{"compound": "BIn2Ir2", "space_group": "C2/m", "method": "r2SCAN", "density of states within about 0.4 eV of the Fermi level [states/eV per atom]": 0.306}